Task: estimate the G0W0 from r²SCAN (with r²SCAN's spin-orbit coupling added) result for BaPbS2 in R-3m.
Answer: calculated lowest direct energy gap at the G0W0 level including spin–orbit interaction 2.43 eV and smallest vertical gap minus band gap by single-shot GW including spin-orbit effects 0.00 eV

Task: estimate the G0W0 from r²SCAN (with r²SCAN's spin-orbit coupling added) result for Ca3SbAs in No. 148.
Answer: calculated lowest direct energy gap at the G0W0 level including spin–orbit interaction 2.18 eV and smallest vertical gap minus band gap by single-shot GW including spin-orbit effects 0.04 eV

Task: estimate the G0W0 from r²SCAN (with r²SCAN's spin-orbit coupling added) result for RuAsTe in P21/c.
Answer: calculated lowest direct energy gap at the G0W0 level including spin–orbit interaction 1.64 eV and smallest vertical gap minus band gap by single-shot GW including spin-orbit effects 0.27 eV

Task: estimate the G0W0 from r²SCAN (with r²SCAN's spin-orbit coupling added) result for Y2CBr2 in P-3m1.
Answer: calculated lowest direct energy gap at the G0W0 level including spin–orbit interaction 1.79 eV and smallest vertical gap minus band gap by single-shot GW including spin-orbit effects 0.05 eV

Task: estimate the G0W0 from r²SCAN (with r²SCAN's spin-orbit coupling added) result for CsGeSbCl6 in No. 146.
Answer: calculated lowest direct energy gap at the G0W0 level including spin–orbit interaction 3.63 eV and smallest vertical gap minus band gap by single-shot GW including spin-orbit effects 0.01 eV

Q: What does G0W0 from r²SCAN (with r²SCAN's spin-orbit coupling added) give for Sn2SiSe4 in No. 7?
A: The calculated lowest direct energy gap at the G0W0 level including spin–orbit interaction is 2.07 eV and the smallest vertical gap minus band gap by single-shot GW including spin-orbit effects is 0.13 eV.

Q: What does G0W0 from r²SCAN (with r²SCAN's spin-orbit coupling added) give for CaBrCl in No. 29?
A: The calculated lowest direct energy gap at the G0W0 level including spin–orbit interaction is 7.64 eV and the smallest vertical gap minus band gap by single-shot GW including spin-orbit effects is 0.00 eV.

Q: What does G0W0 from r²SCAN (with r²SCAN's spin-orbit coupling added) give for CsAsH2 in No. 38?
A: The calculated lowest direct energy gap at the G0W0 level including spin–orbit interaction is 3.75 eV and the smallest vertical gap minus band gap by single-shot GW including spin-orbit effects is 0.37 eV.

Q: What does G0W0 from r²SCAN (with r²SCAN's spin-orbit coupling added) give for BaMgBiH in No. 156?
A: The calculated lowest direct energy gap at the G0W0 level including spin–orbit interaction is 2.18 eV and the smallest vertical gap minus band gap by single-shot GW including spin-orbit effects is 0.24 eV.

Task: estimate the G0W0 from r²SCAN (with r²SCAN's spin-orbit coupling added) result for NaBiP2S6 in Pc.
Answer: calculated lowest direct energy gap at the G0W0 level including spin–orbit interaction 2.09 eV and smallest vertical gap minus band gap by single-shot GW including spin-orbit effects 0.00 eV

Q: What does G0W0 from r²SCAN (with r²SCAN's spin-orbit coupling added) give for beta-KBiS2?
A: The calculated lowest direct energy gap at the G0W0 level including spin–orbit interaction is 2.06 eV and the smallest vertical gap minus band gap by single-shot GW including spin-orbit effects is 0.34 eV.

Q: What does G0W0 from r²SCAN (with r²SCAN's spin-orbit coupling added) give for α-TeO2?
A: The calculated lowest direct energy gap at the G0W0 level including spin–orbit interaction is 4.58 eV and the smallest vertical gap minus band gap by single-shot GW including spin-orbit effects is 0.09 eV.

Task: estimate the G0W0 from r²SCAN result for LiSCN in No. 62.
Answer: calculated lowest direct energy gap at the G0W0 level including spin–orbit interaction 6.56 eV and smallest vertical gap minus band gap by single-shot GW including spin-orbit effects 0.40 eV

Q: What does G0W0 from r²SCAN (with r²SCAN's spin-orbit coupling added) give for CsAuTe in No. 51?
A: The calculated lowest direct energy gap at the G0W0 level including spin–orbit interaction is 2.25 eV and the smallest vertical gap minus band gap by single-shot GW including spin-orbit effects is 0.00 eV.

Task: estimate the G0W0 from r²SCAN (with r²SCAN's spin-orbit coupling added) result for PbSnCl4 in No. 10.
Answer: calculated lowest direct energy gap at the G0W0 level including spin–orbit interaction 4.05 eV and smallest vertical gap minus band gap by single-shot GW including spin-orbit effects 0.39 eV

Q: What does G0W0 from r²SCAN (with r²SCAN's spin-orbit coupling added) give for HgPdF6 in No. 148?
A: The calculated lowest direct energy gap at the G0W0 level including spin–orbit interaction is 4.22 eV and the smallest vertical gap minus band gap by single-shot GW including spin-orbit effects is 0.04 eV.

Q: What does G0W0 from r²SCAN (with r²SCAN's spin-orbit coupling added) give for TlSe3Cl in No. 3?
A: The calculated lowest direct energy gap at the G0W0 level including spin–orbit interaction is 2.90 eV and the smallest vertical gap minus band gap by single-shot GW including spin-orbit effects is 0.52 eV.

Q: What does G0W0 from r²SCAN (with r²SCAN's spin-orbit coupling added) give for PbF2 in No. 189?
A: The calculated lowest direct energy gap at the G0W0 level including spin–orbit interaction is 5.14 eV and the smallest vertical gap minus band gap by single-shot GW including spin-orbit effects is 0.06 eV.

Task: estimate the G0W0 from r²SCAN (with r²SCAN's spin-orbit coupling added) result for NaAsTe2 in No. 9.
Answer: calculated lowest direct energy gap at the G0W0 level including spin–orbit interaction 1.42 eV and smallest vertical gap minus band gap by single-shot GW including spin-orbit effects 0.36 eV

Q: What does G0W0 from r²SCAN (with r²SCAN's spin-orbit coupling added) give for TlRe3Se4Cl2 in No. 2?
A: The calculated lowest direct energy gap at the G0W0 level including spin–orbit interaction is 2.35 eV and the smallest vertical gap minus band gap by single-shot GW including spin-orbit effects is 0.08 eV.

Task: estimate the G0W0 from r²SCAN (with r²SCAN's spin-orbit coupling added) result for SrBr2F in No. 139.
Answer: calculated lowest direct energy gap at the G0W0 level including spin–orbit interaction 5.00 eV and smallest vertical gap minus band gap by single-shot GW including spin-orbit effects 0.00 eV

Task: estimate the G0W0 from r²SCAN (with r²SCAN's spin-orbit coupling added) result for Cs2Se2 in Immm.
Answer: calculated lowest direct energy gap at the G0W0 level including spin–orbit interaction 3.70 eV and smallest vertical gap minus band gap by single-shot GW including spin-orbit effects 0.17 eV

Task: estimate the G0W0 from r²SCAN (with r²SCAN's spin-orbit coupling added) result for In2SiF6 in C2/m.
Answer: calculated lowest direct energy gap at the G0W0 level including spin–orbit interaction 6.05 eV and smallest vertical gap minus band gap by single-shot GW including spin-orbit effects 0.43 eV

Task: estimate the G0W0 from r²SCAN (with r²SCAN's spin-orbit coupling added) result for NaSbSe2 in No. 7.
Answer: calculated lowest direct energy gap at the G0W0 level including spin–orbit interaction 1.16 eV and smallest vertical gap minus band gap by single-shot GW including spin-orbit effects 0.00 eV